Calculations on SNF3 (Pnma) with HSE06+BSE yield an E_B of the lowest-lying direct exciton of 3.377 eV, an energy of the lowest optically active exciton of 2.699 eV and a RI at 589 nm (incl. excitons) of 1.652.